Crystal & Symmetry & Case & Theory & Remark & Substitutional energy [eV] \\
\hline
AuCu3 & P63/mmc, no. 194 & Ni_Cu center, 1-in-18 replacement & r2SCAN & doubtful & 0.17 \\
Al6Co5Rh & P4/mmm, no. 123 & Zn_Al center (site 1 of 3), 1-in-24 replacement & r2SCAN & - & 1.11 \\
InTi3 & Pm-3m, no. 221 & Au_In center, 1-in-8 replacement & r²SCAN+SOC & - & -0.52 \\
In3Ir & Cmcm, no. 63 & Sn_In center (3-fold site), 1-in-18 replacement & LDA & doubtful: it includes the strain energy of another functional's geometry & 0.09 \\
C40 CrSi2 & P6222 & Y substituting for Cr, 1 in 9 & MACE-MPA-0 (machine-learned potential) & - & 2.69 \\
CIn2NV4 & P-3m1, no. 164 & Si_C center, 1-in-4 replacement & SOGGA & doubtful: it includes the strain energy of another functional's geometry & 3.25 \\
Hf3N8Zr5 & P-1, no. 2 & S_N center (site 2 of 4), 1-in-16 replacement & SevenNet-0 (machine-learned potential) & - & 1.86 \\
PtRhV6 & Pm-3, no. 200 & Fe_Rh center, 1-in-4 replacement & r2SCAN & - & 1.05 \\
C2CrMo & P-3m1, no. 164 & Ni_Cr center (site 1 of 2), 1-in-8 replacement & r²SCAN+rVV10 & - & 1.82 \\
hexagonal LaBr3 & P63/m & Cl substituting for Br, 1 in 18 & r2SCAN & - & -0.43 \\
CuPt7 & Fm-3m, no. 225 & Mg_Pt center (next to 2 Cu and 10 Pt), 1-in-28 replacement & PBEsol & - & -1.74 \\
F5GaSn & C2/c, no. 15 & Bi_Sn center, 1-in-4 replacement & mBEEF & doubtful: it includes the strain energy of another functional's geometry & 1.57 \\